Simulation summary

brannerite-type copper(II) metavanadate [C2/m] | r²SCAN+U | Neel temperature 10 K | mean field temperature 14 K | Curie Weiss temperature -5.3 K | magnon bandwidth 10 meV | fastest magnon speed 4.2 km/s | slowest magnon speed 1.7 km/s; vs expt.: CuV2O6 (α, P-1): Néel temperature = 22.4 K